Formula; System; Method; Remark; Energy of adsorption before reaction, with negative values for bound states [eV]; Energy of reaction from isolated reactants to isolated products, at the best site identified [eV]; E_rxn with the gaseous product still adsorbed, relative to the separated reactants [eV]
α-cristobalite SiO2(101) with single silanols (one OH per surface Si) at 4.9 per nm²; "reaction Ge-O-H* + Hf(NMe2)4 → Ge-O-Hf(NMe2)3* + HNMe2 (next cycle's ligand exchange; following O-H* + GeCl4 → O-GeCl3* + HCl and then O-GeCl3* + H2O → O-GeCl2(OH)* + HCl and then O-GeCl2(OH)* + H2O → O-GeCl(OH)2* + HCl and then O-GeCl(OH)2* + H2O → O-Ge(OH)3* + HCl; the grafted Ge is bonded to one O of the surface), surface cell area 1.63 nm²"; r2SCAN+rVV10; not checked against measurements; -1.55; -1.51; -1.35